Compound	Symmetry	Case	Method	Remark	Result
wurtzite GaN	P63mc	Ge on Ga's site next to a vacancy of Ga, charge +1, spin 3/2, about C1 symmetry, nucleus: Ga with 4 N at 1.92 to 1.97 Å, 4.77 Å from the atom with the most spin	PBEsol on HSE06 geometries	the ground state is unsure	⁶⁹Ga nuclear quadrupole coupling eQV_zz/h -13.4 MHz; atomic spin population (Voronoi partitioning) -0.002 electrons
beta-Ga2O3	-	substitutional Mn impurity at the Ga site (MnGa), charge 0, spin 2, on the Ga site with 6 O at a mean 2.00 Å, about C1 symmetry, nucleus: Ga with 4 O at 1.81 to 1.87 Å, 3.35 Å from the atom with the most spin	hybrid DFT (HSE06)	-	⁶⁹Ga nuclear quadrupole coupling eQV_zz/h -17.1 MHz; EFG asymmetry parameter η 0.77; atomic spin population (Voronoi partitioning) 0.004 electrons; s-projected spin magnetization within the atom's PAW sphere 0.001 electrons; p-orbital spin population in the atom's PAW sphere 0.002 electrons; integrated d spin density inside the atomic PAW sphere 0.001 electrons
InGaZnO4	No. 10	Ga-N pair (GaZn–NO), Ga and Zn ordered in rows, charge +1, spin 1/2, on the O site with 2 Ga and 2 Zn at a mean 2.03 Å, about Cs symmetry, nucleus: Ga with 4 O at 1.87 to 2.17 Å and 1 N at 1.96 Å, 1.96 Å from the atom with the most spin, mean of 2 alike	DD-PBE0 on HSE06 geometries	-	⁶⁹Ga nuclear quadrupole coupling eQV_zz/h 13.7 MHz; atomic spin population (Voronoi partitioning) -0.008 electrons